First-principles data

orthorhombic Sc$_4$Pt$_5$Ni$_2$Ge$_2$ [Pbam, No. 55] by PBE -> net moment 0.0 μB/atom